r2SCAN+rVV10 gives P63/mmc Mg(10-11) on Imma MgB7(010) a shortest nearest-neighbor distance across the interface of 2.21 Å and an interface dipole of 0.530 eV.
r2SCAN+rVV10 predicts that tetragonal TiGa$_3$(001) deposited on tetragonal Ba$_2$SnO$_4$(001) has a shortest nearest-neighbor distance across the interface of 1.80 Å and an interface dipole of 3.29 eV.
r2SCAN+rVV10 gives cubic Cr$_3$Si(100) deposited on TaN(11-20) [P-62m] a shortest nearest-neighbor distance across the interface of 1.91 Å.
r2SCAN+rVV10 gives rhombohedral Ni$_3$Se$_2$(11-20) deposited on rhombohedral LaSb$_5$O$_{12}$(10-14), lattice match 2 a shortest nearest-neighbor distance across the interface of 1.83 Å and an interface dipole of -0.0546 eV.
r2SCAN+rVV10 gives P63/mmc Mg(0001) on R-3m NaInS2(10-14) a shortest nearest-neighbor distance across the interface of 2.39 Å and an interface dipole of 0.308 eV.
r2SCAN+rVV10 predicts that cubic FeCo(110) deposited on orthorhombic BaZnOS(011) has a shortest nearest-neighbor distance across the interface of 2.28 Å and an interface dipole of 1.57 eV.
r2SCAN+rVV10 gives hexagonal Co(0001) deposited on cubic Si(111) a shortest nearest-neighbor distance across the interface of 2.22 Å and an interface dipole of 0.309 eV.
r2SCAN+rVV10 gives Fm-3m NdTe(100) on P42/mnm FeGa3(001) a shortest nearest-neighbor distance across the interface of 2.92 Å and an interface dipole of -0.960 eV.
r2SCAN+rVV10 predicts that cubic LaZn(100) deposited on cubic NaH(100), lattice match 2 has a shortest nearest-neighbor distance across the interface of 1.80 Å and an interface dipole of 2.62 eV.
r2SCAN+rVV10 predicts that Pm-3m LaMg(110) on Cc Cu2SnS3(010) has a shortest nearest-neighbor distance across the interface of 2.35 Å and an interface dipole of -2.14 eV.
r2SCAN+rVV10 gives orthorhombic Cu$_2$MgSiSe$_4$(010) deposited on cubic Si(111) a shortest nearest-neighbor distance across the interface of 2.26 Å.
r2SCAN+rVV10 gives R-3m B13C2(0001) on P4mm BaTiO3(100) a shortest nearest-neighbor distance across the interface of 1.37 Å and an interface dipole of 1.17 eV.
r2SCAN+rVV10 predicts that orthorhombic Ag$_3$PSe$_4$(010) deposited on cubic Si(111) has a shortest nearest-neighbor distance across the interface of 2.29 Å.
r2SCAN+rVV10 predicts that monoclinic Pd$_7$Se$_2$(001) deposited on cubic Cu$_3$TaSe$_4$(100) has a shortest nearest-neighbor distance across the interface of 2.41 Å and an interface dipole of -0.317 eV.
r2SCAN+rVV10 gives Fm-3m LaH2(110) on Pbam PbZrO3(001) a shortest nearest-neighbor distance across the interface of 2.26 Å and an interface dipole of -1.14 eV.
r2SCAN+rVV10 predicts that tetragonal MnPt(101) deposited on rhombohedral NiS(10-11) has a shortest nearest-neighbor distance across the interface of 2.33 Å.
r2SCAN+rVV10 gives cubic Pt(110) deposited on hexagonal AgAlO$_2$(10-10) a shortest nearest-neighbor distance across the interface of 2.11 Å and an interface dipole of 0.575 eV.
r2SCAN+rVV10 gives tetragonal Y$_2$BiO$_2$(101) deposited on monoclinic BiVO$_4$(010) a shortest nearest-neighbor distance across the interface of 2.21 Å and an interface dipole of -2.96 eV.
r2SCAN+rVV10 gives cubic PdAs$_2$(100) deposited on cubic AlP(100) a shortest nearest-neighbor distance across the interface of 2.27 Å and an interface dipole of -0.0889 eV.
r2SCAN+rVV10 predicts that cubic Al(100) deposited on tetragonal ThOTe(001) has a shortest nearest-neighbor distance across the interface of 2.97 Å and an interface dipole of -0.377 eV.
r2SCAN+rVV10 predicts that R-3m Bi(0001) on C2/c CaGa4O7(20-1) has a shortest nearest-neighbor distance across the interface of 2.15 Å and an interface dipole of -0.523 eV.
r2SCAN+rVV10 predicts that cubic AuZn(110) deposited on tetragonal La$_2$O$_2$Te(103) has a shortest nearest-neighbor distance across the interface of 2.03 Å and an interface dipole of 1.63 eV.
r2SCAN+rVV10 predicts that cubic AuZn(110) deposited on tetragonal CdZnTe$_2$(100) [zincblende (110)] has a shortest nearest-neighbor distance across the interface of 2.70 Å and an interface dipole of 0.293 eV.
r2SCAN+rVV10 predicts that rhombohedral TeO$_3$(01-12) deposited on trigonal SiO$_2$(10-10) has a shortest nearest-neighbor distance across the interface of 1.63 Å.
r2SCAN+rVV10 gives tetragonal TiAl$_3$(001) deposited on rhombohedral CuGaO$_2$(01-12) a shortest nearest-neighbor distance across the interface of 1.81 Å and an interface dipole of -0.251 eV.
r2SCAN+rVV10 gives cubic Co(100) deposited on rhombohedral NdAlO$_3$(01-12) a shortest nearest-neighbor distance across the interface of 2.01 Å.
r2SCAN+rVV10 predicts that monoclinic TaAs$_2$(20-1) deposited on hexagonal NiSb(0001), lattice match 2 has a shortest nearest-neighbor distance across the interface of 2.15 Å and a ΔΦ (TaAs$_2$ relative to NiSb) of 0.619 eV.
r2SCAN+rVV10 gives tetragonal In(001) deposited on monoclinic Ni$_3$Sn$_4$(100) a shortest nearest-neighbor distance across the interface of 2.51 Å.
r2SCAN+rVV10 gives cubic Rh(100) deposited on tetragonal CuGaTe$_2$(103) a shortest nearest-neighbor distance across the interface of 2.42 Å and an interface dipole of 0.282 eV.
r2SCAN+rVV10 predicts that hexagonal CrSi$_2$(10-10) deposited on orthorhombic Sb$_2$S$_3$(100) has a shortest nearest-neighbor distance across the interface of 2.25 Å.
r2SCAN+rVV10 predicts that Fm-3m Pt(100) on Fm-3m MgSe(100) has a shortest nearest-neighbor distance across the interface of 2.63 Å and an interface dipole of 2.28 eV.
r2SCAN+rVV10 gives tetragonal TaO$_2$(110) deposited on tetragonal PdSe(100) a shortest nearest-neighbor distance across the interface of 2.17 Å and an interface dipole of -1.95 eV.